First-principles data

Within r2SCAN+rVV10, AgSn2GeAs4 (I-42m) is found to have a reflectance (450 nm) of 38 %, a reflectance (550 nm) of 42 %, a reflectance (633 nm) of 39 % and a reflectance (650 nm) of 39 %.